Calculated properties

Formula & Symmetry & System & Theory & Closest separation of the Sn atom pair [Å] \\
\hline
SnIn$_{7}$La$_{4}$Ca$_{2}$Sr$_{2}$ & Cm & two solute atoms near each other & r2SCAN & 4.109 \\